First-principles data

wurtzite GaN (P63mc), Ta on Ga's site, charge +2, no free-carrier scattering, 1e20 defects/cm³, averaged over directions by r2SCAN + T-matrix and Boltzmann transport (remark: this method missed its lab check on dopants that give free carriers; the defect's scattering is probably a little low) => κ_lat(200 K) 142 W/(m·K), κ_lat(400 K) 81.2 W/(m·K), κ_lat(600 K) 60.0 W/(m·K)
GaSb-I, H_Sb center, charge -2, H relaxed off the site, like an interstitial beside a vacancy, no free-carrier scattering, 1e20 defects/cm³ by r2SCAN + T-matrix and Boltzmann transport (remark: this method missed its lab check on dopants that give free carriers; the defect's scattering is probably a little low; rough, as an atom is too loosely held to be harmonic) => κ_lat(200 K) 10.7 W/(m·K), κ_lat(400 K) 7.18 W/(m·K), κ_lat(600 K) 5.54 W/(m·K)